Calculated properties

ScVAsPO₈ (Cm, No. 8) / DFT-HSE06 (remark: doubtful: it includes the strain energy of another functional's geometry) / energy of mixing from ScVP2O8 and ScVAs2O8 in the C2/m structure 7.752 meV/atom